DFT results

## Ni7Zn (space group Fm-3m), Co substituting for Ni (next to 12 Ni), 1 in 28
DFT (r2SCAN) results
lattice constant a: 7.006 Å
mean distance between the dopant and its 12 nearest neighbours: 2.473 Å
relative change in volume per atom: 0.062 %

## HP-Bi₂O₃, Cd-on-Bi substitution (Cd_Bi) (5-fold site), 6.25% Cd doping
r²SCAN+D3(BJ) results
computed widest DOS gap near the Fermi level EF: 2.257 eV
computed electronic gap between occupied and empty levels: 0.000 eV
experiment: Bi2O3 (phase not stated): band gap 2.8 eV (n-type)

## Zr₂InAl (space group #123), neutral Zr vacancy (V_Zr), 32-atom simulation cell
hybrid DFT (HSE06) results
remark: doubtful: the average over energy may be far from the value at the Fermi level itself, and can even change the other way
electronic DOS in a window of about ±0.4 eV centered on the Fermi energy: 0.492 states/eV per atom

## BaMg₂MnSe₄ (space group #63), neutral Kr at an interstitial site (Krᵢ), pure-element reservoirs, 32-atom supercell
rMS-RPBEl results
remark: doubtful: it includes the strain energy of another functional's geometry
formation enthalpy: 3.28 eV

## Y₃As₂Bi (space group #164), neutral Bi vacancy (V_Bi), pure-element reservoirs, 24-atom supercell
WC results
remark: doubtful: it includes the strain energy of another functional's geometry
formation enthalpy: 2.68 eV

## ScTa₂Al₄ (space group #139), Zr-on-Ta substitution (Zr_Ta), 1/8 substitution
DFT (r2SCAN) results
electronic DOS in a window of about ±0.4 eV centered on the Fermi energy: 0.465 states/eV per atom

## Rb₂Au₆SnSi (space group #160)
DFT-PBEsol results
electronic DOS in a window of about ±0.4 eV centered on the Fermi energy: 0.229 states/eV per atom
highest Γ-point phonon frequency of the simulation cell: 324.4 1/cm

## LuB₂C₂ (space group #127), N-on-C substitution (N_C), 12.5% N doping
rev-vdW-DF2 results
electronic DOS in a window of about ±0.4 eV centered on the Fermi energy: 0.176 states/eV per atom

## NaNb₃O₈ (space group #59), Hf-on-Nb substitution (Hf_Nb) (4-fold site), 1/12 substitution
DFT (r2SCAN) results
total spin magnetic moment of the cell: 1 μB
largest on-site spin moment: 0.395 μB

## HfAs (space group #160), neutral Hf vacancy (V_Hf) (site 1 of 2), 28-atom simulation cell
hybrid DFT (HSE06) results
electronic DOS in a window of about ±0.4 eV centered on the Fermi energy: 0.327 states/eV per atom

## Ba₂Sr₈Mg (100) surface (space group #12), film thickness 8.3 Å
r²SCAN+D4 results
remark: doubtful: it includes the strain energy of another functional's geometry
surface energy: 0.39 J/m²

## HfVO₄, (001) thin film, ~10 Å thick ({110} of the parent tetragonal lattice), outermost O replaced by Se
mBEEF results
remark: doubtful
work function φ: 6.37 eV

## TaTi₄C₅ (001) surface (space group #87), film thickness 8.7 Å
r²SCAN+SOC results
remark: doubtful: it includes the strain energy of another functional's geometry
surface energy: 1.78 J/m²

## Y₄Zn₃Ga (space group #166), neutral Y vacancy (V_Y) (next to 1 Ga and 7 Zn), 32-atom simulation cell
vdW-DF-C09 results
electronic DOS in a window of about ±0.4 eV centered on the Fermi energy: 0.845 states/eV per atom

## Ga4AlPSb4 (space group R3m), Si substituting for Ga (site 3 of 4), 1 in 12
PET-OMAD-S (machine-learned potential) results
energy of substitution: 0.69 eV

## TiNiAl₂ (space group #63)
DFT-PBEsol results
average volume per atom: 14.2 Å3/atom